| Compound | Space group | Case | Method | Remark | Mo–C stretching force constant for the 4 nearest C neighbors [eV/Å²] |
|---|---|---|---|---|---|
| C (carbon) | #227 | substitutional molybdenum, charge state +1, 1 unpaired electron | DFT-PBEsol | rough, as its electronic state depends on the k-points; sensitive to a small gap between the defect's levels | 31.3 |